First-principles data

Formula; System; Theory; Result
F-terminated Si(100)-(2×1), one F per dimer atom; "etch step F(g) → F (on its neighbour Si), with the surface's Si-Si parted (the first reaction of F• near the Si-Si back bond of (*Si)2SiF2; once the site has reacted with 1 F2), surface unit cell of 1.18 nm²"; r2SCAN+rVV10; new Si–F bond length in the product 1.65 Å
α-cristobalite SiO2(101) with 4.9 single silanols per nm²; "etch step (*CH2)2(*O)SiF + HF(g) + H2O(g) → (*CH2)(*O)SiF2 + *CH3 + H2O(g) (HF breaking the Si-C back bond, with H2O as the proton's relay; CH2 in place of two of the site's O neighbours), 1.63 nm² cell"; r2SCAN+rVV10; "new Si–F bond length in the product 1.58 Å; new C–H bond length in the product 1.09 Å"
β-phase Si3N4(0001) with mixed surface termination, 6.0 NH2 plus 6.0 NH per nm²; etch step (*N)2(*NH)Si(NH2) + HF(g) + MeOH(g) → (*N)2(*NH)SiF + CH3OH(g) + NH3(g) (HF replacing NH2, with MeOH as the proton's relay), surface unit cell of 1.50 nm²; r2SCAN+rVV10; new Si–F bond length in the product 1.61 Å